Calculated properties

Task: estimate the hybrid DFT (HSE06) result for one N atom replacing one O atom in a-InGaZnO4 at a reduced density of 4.75 g/cm³ (where the host O had one 1.81 Å bond to Ga and two bonds to In of 2.05 and 2.21 Å) (remark: a learned potential made the glass; not checked against measurements, and a related check on crystals missed; the RPA puts such levels lower in energy; one site in one model; may include the glass's own relaxation).
Answer: (1+/1-) thermodynamic transition level below the conduction band edge 1.24 eV